Compound & System & Theory & Remark & Result \\
\hline
hydroxylated monoclinic ZrO2(-111), with 4.5 bridging OH per nm², carrying the product of O-H* + MoO2Br2 → O-MoO2Br* + HBr & reaction MoO2Br* + H2 → (MoO2Br·H2)* (with its H-H bond parted), 1.33 nm² cell, gas at 10 Pa & transition-state theory on HSE06-D3(BJ)//r²SCAN+rVV10 & not checked against measurements; a structure isn't fully relaxed; its electronic state is in doubt; the product can fall back, so it assumes a further step that takes 1 s; with estimated vibrations & log10 of net reaction events per site per second at 150 °C, disregarding competing reactions -15.7; log10 of net reaction events per site per second at 250 °C, disregarding competing reactions -12.2; log10 of net reaction events per site per second at 350 °C, disregarding competing reactions -9.9; log10 of net reaction events per site per second at 450 °C, disregarding competing reactions -8.9 \\
amorphous SiO$_2$ with a methylated surface, used as a model of SiOCH, having 2.8 Si-CH$_3$ and 1.4 OH per square nanometer & reaction Ru(acac)2(CO)2 → Ru(acac)2(CO)* + CO (Ru(acac)2(CO)2 = bis(acetylacetonato)dicarbonylruthenium) at a full inhibitor layer of acetic acid (bound by AcOH + OH* → C2H3O2* + H2O; 0.7 per nm²), 1.45 nm² cell, gas at 10 Pa & transition-state theory on HSE06-D3(BJ)//r²SCAN+rVV10 & not checked against measurements; crowded by its periodic images; one patch of a glass that a learned potential made; the slab may have a lower form; with estimated vibrations & log10 of net reaction events per site per second at 150 °C, disregarding competing reactions -14.8; log10 of net reaction events per site per second at 250 °C, disregarding competing reactions -12.6; log10 of net reaction events per site per second at 350 °C, disregarding competing reactions -11.1 \\
clean TiN (100) facet & reaction Ru(EtCp)(NC4H4) → C11H12NRu* + H* (by C-H scission, on the surface's metal atoms; Ru(EtCp)(NC4H4) = (ethylcyclopentadienyl)(pyrrolyl)ruthenium) at a full inhibitor layer of aniline (bound by aniline → C6H6N* + ½ H2; 4.5 per nm²), less one molecule per cell,, 1.78 nm² cell, gas at 10 Pa & transition-state theory on r²SCAN+rVV10 & not checked against measurements; assumes that the H is carried off; other bonds change too; with estimated vibrations & log10 of net reaction events per site per second at 150 °C, disregarding competing reactions -5.7; log10 of net reaction events per site per second at 250 °C, disregarding competing reactions -4.8; log10 of net reaction events per site per second at 350 °C, disregarding competing reactions -4.2 \\
pristine Co(0001) & reaction [C4H9O3P]H* + MoO2Cl2 → [C4H9O3P]MoOCl2(OH)* at a full inhibitor layer of butylphosphonic acid (bound by BuPO3H2 → PC4H10O3* + ½ H2; 5.4 per nm²), 1.47 nm² cell, gas at 10 Pa & transition-state theory on r²SCAN+rVV10 & not checked against measurements; a higher saddle may lie on the way; an unconfirmed saddle; the product can fall back, so it assumes a further step that takes 1 s; with estimated vibrations & log10 of net reaction events per site per second at 250 °C, disregarding competing reactions -26.9; log10 of net reaction events per site per second at 400 °C, disregarding competing reactions -23.9; log10 of net reaction events per site per second at 550 °C, disregarding competing reactions -21.9 \\
OH-terminated amorphous HfO$_2$ (6.7 OH nm⁻²) & reaction O-H* + GaCl3 → O-GaCl2* + HCl at a full inhibitor layer of aniline (bound by aniline + OH* → C6H6N* + H2O; 4.2 per nm²), less one molecule per cell,, 1.19 nm² cell, gas at 10 Pa & transition-state theory on r²SCAN+rVV10 & not checked against measurements; one patch of a glass that a learned potential made; with estimated vibrations & log10 of net reaction events per site per second at 150 °C, disregarding competing reactions 4.3; log10 of net reaction events per site per second at 250 °C, disregarding competing reactions 4.2; log10 of net reaction events per site per second at 350 °C, disregarding competing reactions 4.0 \\
bare Pt(111) & reaction MoO2Cl2 → MoO2Cl* + Cl* at a full inhibitor layer of pyridine (bound by pyridine → C5H4N* + ½ H2; 4.2 per nm²), less one molecule per cell,, 1.67 nm² cell, gas at 10 Pa & transition-state theory on r²SCAN+rVV10 & not checked against measurements; the product can fall back, so it assumes a further step that takes 1 s; with estimated vibrations & log10 of net reaction events per site per second at 250 °C, disregarding competing reactions 1.5; log10 of net reaction events per site per second at 400 °C, disregarding competing reactions 0.1; log10 of net reaction events per site per second at 550 °C, disregarding competing reactions -2.3 \\
amorphous MoO3 with 4.1 OH per nm² (a model of molybdenum's native oxide), carrying the product of O-H* + Ru(C6H6)(chd) → O-Ru(C6H6)(chd·H)* & reaction Ru(C6H6)(chd·H)* + H2 → RuH(C6H6)* + chd·H2, 1.46 nm² cell, gas at 10 Pa & transition-state theory on HSE06-D3(BJ)//r²SCAN+rVV10 & not checked against measurements; a lower path may exist; one patch of a glass that a learned potential made; the precursor's own reaction is doubtful; with estimated vibrations & log10 of net reaction events per site per second at 150 °C, disregarding competing reactions -15.8; log10 of net reaction events per site per second at 250 °C, disregarding competing reactions -11.7; log10 of net reaction events per site per second at 350 °C, disregarding competing reactions -9.2; log10 of net reaction events per site per second at 450 °C, disregarding competing reactions -7.5 \\
w-CoO(0001) with a bridging OH density of 5.7 × 10¹⁴ cm⁻² (Co native oxide model) & reaction O-[C3H9Si]* + HfCl4 → O-HfCl3* + [C3H9Si]Cl at a full inhibitor layer of (dimethylamino)trimethylsilane (bound by SiMe3(NMe2) + H* → SiC3H9* + C2H7N; 2.8 per nm²), 1.40 nm² cell, gas at 10 Pa & transition-state theory on r²SCAN+rVV10 & not checked against measurements; other bonds change too; with estimated vibrations & log10 of net reaction events per site per second at 150 °C, disregarding competing reactions -11.7; log10 of net reaction events per site per second at 250 °C, disregarding competing reactions -10.0; log10 of net reaction events per site per second at 350 °C, disregarding competing reactions -8.8 \\
pristine Ru(0001) & reaction Hf(MeCp)2Me2 → C14H19Hf* + H* (by C-H scission; Hf(MeCp)2Me2 = dimethylbis(methylcyclopentadienyl)hafnium) at a full inhibitor layer of butanethiol (bound by BuSH → C4H9S* + ½ H2; 5.7 per nm²), 1.57 nm² cell, gas at 10 Pa & transition-state theory on optB88-vdW//r²SCAN+rVV10 & not checked against measurements; from a constrained structure, not a true saddle; the final products' energy is unknown; with estimated vibrations & log10 of net reaction events per site per second at 150 °C, disregarding competing reactions -62.6; log10 of net reaction events per site per second at 250 °C, disregarding competing reactions -51.3; log10 of net reaction events per site per second at 350 °C, disregarding competing reactions -43.6 \\
OH-terminated hexagonal La$_2$O$_3$(0001) at a coverage of 10.0 OH nm⁻² & reaction MoO2Cl2 → MoO2Cl* + Cl*, 1.20 nm² cell, gas at 10 Pa & transition-state theory on rev-vdW-DF2//r²SCAN+rVV10 & this method missed its lab check on sticking probabilities; a higher saddle may lie on the way; an unconfirmed saddle; includes a surface proton's move; other bonds change too; the product can fall back, so it assumes a further step that takes 1 s; the product is barely a minimum; the slab has a lower form; the surface has many forms, and lower ones may exist; with estimated vibrations & log10 of net reaction events per site per second at 150 °C, disregarding competing reactions -0.4; log10 of net reaction events per site per second at 250 °C, disregarding competing reactions -0.3; log10 of net reaction events per site per second at 350 °C, disregarding competing reactions -0.2; log10 of net reaction events per site per second at 450 °C, disregarding competing reactions -0.1 \\
clean (111) face of CoSi$_2$ exposing a Si-Co-Si triple layer & reaction Hf(NMe2)4 → C8H23HfN4* + H* (by C-H scission; Hf(NMe2)4 = tetrakis(dimethylamido)hafnium) at a full inhibitor layer of (dimethylamino)trimethylsilane (bound by SiMe3(NMe2) → SiC5H14N* + H*; 2.7 per nm²), 1.10 nm² cell, gas at 10 Pa & transition-state theory on rev-vdW-DF2//r²SCAN+rVV10 & not checked against measurements; from a constrained structure, not a true saddle; the final products' energy is unknown; with estimated vibrations & log10 of net reaction events per site per second at 150 °C, disregarding competing reactions -50.3; log10 of net reaction events per site per second at 250 °C, disregarding competing reactions -42.4; log10 of net reaction events per site per second at 350 °C, disregarding competing reactions -37.0 \\
amorphous Al2O3 with 7.2 OH per nm² & reaction [C6H5N]H* + InCp → [C6H5N]In* + CpH (InCp = (cyclopentadienyl)indium) at a full inhibitor layer of aniline (bound by aniline + OH* → C6H6N* + H2O; 4.5 per nm²), less one molecule per cell,, 1.11 nm² cell, gas at 10 Pa & transition-state theory on rev-vdW-DF2//r²SCAN+rVV10 & not checked against measurements; one patch of a glass that a learned potential made; the slab has a lower form; with estimated vibrations & log10 of net reaction events per site per second at 150 °C, disregarding competing reactions -11.5; log10 of net reaction events per site per second at 250 °C, disregarding competing reactions -9.2; log10 of net reaction events per site per second at 350 °C, disregarding competing reactions -7.7 \\
pristine Ta(110) & reaction MoCl5 → MoCl4* + Cl* at a full inhibitor layer of aniline (bound by aniline → C6H6N* + ½ H2; 2.4 per nm²), less one molecule per cell,, 1.23 nm² cell, gas at 10 Pa & transition-state theory on rev-vdW-DF2//r²SCAN+rVV10 & not checked against measurements; its electronic state is in doubt; the product can fall back, so it assumes a further step that takes 1 s; with estimated vibrations & log10 of net reaction events per site per second at 250 °C, disregarding competing reactions -1.4; log10 of net reaction events per site per second at 400 °C, disregarding competing reactions -1.1; log10 of net reaction events per site per second at 550 °C, disregarding competing reactions -0.9 \\
pristine Mo(110) & reaction [C4H12O3Si]* + Mo(CO)6 → [C4H12O3Si]Mo(CO)5* + CO at a full inhibitor layer of butyltrihydroxysilane (bound by Si(nBu)(OH)3 → SiC4H11O3* + ½ H2; 5.2 per nm²), 1.54 nm² cell, gas at 10 Pa & transition-state theory on rev-vdW-DF2//r²SCAN+rVV10 & not checked against measurements; from a constrained structure, not a true saddle; the final products' energy is unknown; the reference layer relaxed to a lower form; with estimated vibrations & log10 of net reaction events per site per second at 150 °C, disregarding competing reactions -59.1; log10 of net reaction events per site per second at 250 °C, disregarding competing reactions -48.5; log10 of net reaction events per site per second at 350 °C, disregarding competing reactions -41.3 \\
clean NiAl (110) facet & reaction MoF6 → MoF5* + F*, 0.92 nm² cell, gas at 10 Pa & transition-state theory on r²SCAN+rVV10 & this method missed its lab check on sticking probabilities; a higher saddle may lie on the way; a lower path may exist; other bonds change too; the adsorbed molecule has a nearly broken bond & log10 of net reaction events per site per second at 150 °C, disregarding competing reactions 4.2; log10 of net reaction events per site per second at 250 °C, disregarding competing reactions 4.2; log10 of net reaction events per site per second at 350 °C, disregarding competing reactions 4.1; log10 of net reaction events per site per second at 450 °C, disregarding competing reactions 4.0 \\
pristine W(110) & reaction C2H5S* + H2O → C2H6S + OH* at a full inhibitor layer of diethyl sulfide (bound by Et2S → C2H5S* + C2H5*; 2.7 per nm²), 1.48 nm² cell, gas at 10 Pa & transition-state theory on optB88-vdW//r²SCAN+rVV10 & r2SCAN+rVV10 missed its lab check on layers' densities and losses; the loss may only thin the layer; the reference surface relaxed to a lower form & log10 of net reaction events per site per second at 150 °C, disregarding competing reactions -12.5; log10 of net reaction events per site per second at 250 °C, disregarding competing reactions -9.1; log10 of net reaction events per site per second at 350 °C, disregarding competing reactions -6.8; log10 of net reaction events per site per second at 450 °C, disregarding competing reactions -5.1 \\